Task: estimate the r²SCAN+U result for LiNi2MnO4 (Cmce).
Answer: volume 9.0 Å³ per atom

Q: What does r²SCAN+U give for Na2NiOsO6 (#14)?
A: The net magnetic moment is 0.00 μB per atom.

Task: estimate the DD-r²SCANH with spin-orbit coupling result for Cs2TaOF5 (I4mm).
Answer: calculated band gap 9.86 eV

Q: What does HSE06 hybrid DFT give for CsSmO2 (#194) (remark: 4f levels left out)?
A: The calculated least direct gap is 4.32 eV.

Q: What does DFT (PBE) give for Al3O3N (#166)?
A: The volume is 9.3 Å³ per atom.

Task: estimate the r2SCAN meta-GGA result for MnReO4 (Cm).
Answer: net magnetic moment 0.00 μB per atom

Q: What does DFT (PBE) give for Sc4Ir5In (#83)?
A: The energy above competing phases is 6 meV/atom.

Q: What does r2SCAN meta-GGA give for BaYCuTe3 (#63)?
A: The density is 5.90 g/cm³, the energy above competing phases is -32 meV/atom and the cohesive energy is 4.29 eV/atom.